crystal & symmetry & theory & remark & result \\
\hline
Ca$_2$MoO$_4$ & Pbca & r²SCAN & - & largest atomic moment 0.93 μB; magnetisation 0.00 T; lead of parallel spins over the best other order -17 meV per magnetic atom \\
CsGdZnTe$_3$ & Cmcm & r²SCAN & - & largest atomic moment 7.02 μB; magnetisation 0.00 T; lead of parallel spins over the best other order -2.1 meV per magnetic atom \\
NiAl$_2$S$_4$ & P-3m1 & r²SCAN+rVV10 & - & largest atomic moment 1.43 μB; magnetisation 0.00 T; lead of parallel spins over the best other order -3 meV per magnetic atom \\
MnFe4Ga & P-1 & r²SCAN & - & largest atomic moment 3.43 μB; magnetisation 2.15 T; size of the spin polarisation at Fermi level 42 %; lead of parallel spins over the best other order 59 meV per magnetic atom \\
HfNi$_2$Rh & P4/mmm & r²SCAN & - & largest atomic moment 0.37 μB; magnetisation 0.15 T; size of the spin polarisation at Fermi level 67 %; lead of parallel spins over the best other order 17 meV per magnetic atom \\
Mn$_2$Ru$_7$ & P-3m1 & r²SCAN & - & largest atomic moment 3.02 μB; magnetisation 0.35 T; size of the spin polarisation at Fermi level 20 %; lead of parallel spins over the best other order 12 meV per magnetic atom \\
Ti4NbTe8 & C2/m & r²SCAN & the magnetic order is undecided & largest atomic moment 1.00 μB; magnetisation 0.10 T; size of the spin polarisation at Fermi level 61 %; lead of parallel spins over the best other order 3 meV per magnetic atom \\
Ag$_8$Hg$_{16}$PdIn$_7$Se$_{32}$ & P1 & r²SCAN+rVV10 & - & largest atomic moment 0.75 μB; magnetisation 0.00 T; size of the spin polarisation at Fermi level 0.00 %; lead of parallel spins over the best other order -25 meV per magnetic atom \\